## amorphous phase of In-Ga-Zn-O with 4:1:1 cation stoichiometry, O atom (bonded to 3 In at 2.07 to 2.14 Å), defect-free quenched configuration #7
r2SCAN with semicore states results
remark: such values missed their lab check; a learned potential made the glass
nuclear quadrupole coupling constant C_Q of ¹⁷O: 4.11 MHz

## In-Ga-O in the amorphous phase (In:Ga at. ratio 2:1), O atom (bonded to 2 In and 1 Ga; 2.29 Å from the defect) at interstitial H (charge +1; as a hydroxyl; nearest metals In at 2.4 Å, In at 2.4 Å, In at 2.7 Å, Ga at 2.7 Å and Ga at 2.9 Å)
HSE06 on r2SCAN geometries results
remark: such values missed their lab check; a learned potential made the glass
nuclear quadrupole coupling constant C_Q of ¹⁷O: 6.19 MHz